Simulation summary

AgCuSn$_{2}$ in P4/mmm was studied in DFT-LDA, where its enthalpy of formation equals 0.17 eV/atom.

LuGaF$_{6}$ in R$\bar{3}$ was studied in WC, where its minimum optical phonon frequency ω$_{min}$ at the Γ point (imaginary modes negative) equals 101.1 cm⁻¹.